Simulation summary

V(110) on LaOCl(001) (matlockite structure) by r²SCAN+rVV10 with HSE06 band edges -> Schottky barrier height for electrons 1.36 eV
Pt (111)–1L InSe interface by r²SCAN+rVV10 with HSE06 band edges (remark: this method failed a lab check: a barrier's change between two contacts, against spectra) -> Schottky barrier height for electrons 0.645 eV, Schottky barrier height for holes 1.767 eV
hexagonal AuSn (0001)/cubic AlSb (111)B interface by r²SCAN+rVV10 with HSE06 band edges (remark: this method failed a lab check: a barrier's change between two metals on one substrate) -> Schottky barrier height for electrons 0.81 eV, Schottky barrier height for holes 0.75 eV
cubic CoSi2 (110)/monoclinic Zn2V2O7 (021) interface by r²SCAN+rVV10 with HSE06 band edges (remark: this method failed a lab check: a barrier's change between two metals on one substrate) -> Schottky barrier height for electrons 0.43 eV, Schottky barrier height for holes 3.02 eV